Computed values

According to r2SCAN, Hg₂SnGeAs₄ [I4̄] has a formation energy of -0.03 eV/atom.
At the r2SCAN level, In₄Al₂As₃Bi₃ [P3m1] shows a formation energy of -0.15 eV/atom.
According to WC, Ca₃Zn₃BiP₂H₃ [R3] (remark: doubtful: it includes the strain energy of another functional's geometry) has a formation energy of -0.61 eV/atom.
At the r2SCAN level, Na₃LiH₄Te₄ [P1] (remark: doubtful) shows a formation energy of -0.49 eV/atom.
At the PBEsol level, MgZr2Sn [I4/mmm] shows a formation energy of -0.37 eV/atom.
At the PBEsol level, FeRh₂In [Fm3̄m] shows a formation energy of -0.18 eV/atom.
At the HSE06 level, Fe₃GaPb₂ [P6/mmm] shows a formation energy of 0.21 eV/atom.
At the r2SCAN+rVV10 level, HfTiNi2Si8 [P2/m] shows a formation energy of -0.35 eV/atom.
According to r2SCAN, Mg4Hg2Te5S [P1] has a formation energy of -0.80 eV/atom.
According to SevenNet-0+D3(BJ) (machine-learned potential), Cd₄PbS₃Te₂ [R3m] has a formation energy of -0.48 eV/atom.
At the LDA level, In2Al3As5 [I-4m2] shows a formation energy of -0.37 eV/atom.
At the HSE06 level, Al3PTe2 [I4/mmm] (remark: doubtful: it relaxed to a cell whose proportions differ from the given one's by over 8%) shows a formation energy of -0.29 eV/atom.